{"formula": "Ir2PbGe", "sg": "Pmc21", "xc": "PBEsol", "formation energy per atom [eV atom⁻¹]": 0.1}
{"formula": "V6WSi", "sg": "Pm-3", "case": "Vac_Si⁰, supercell of 32 atoms", "xc": "TM", "average DOS within approximately ±0.4 eV of the Fermi level [states/eV per atom]": 1.085}
{"formula": "YSc2CuAl3Ge2(010) slab", "sg": "Amm2", "case": "17.7 Å thick", "xc": "PET-MAD-S 1.6 (machine-learned potential)", "specific surface energy [J/m²]": 1.3}
{"formula": "Ca2MgAg3Al4", "sg": "P-4m2", "xc": "PBEsol", "cell parameter a [Å]": 4.164, "unit cell dimension c [Å]": 11.94}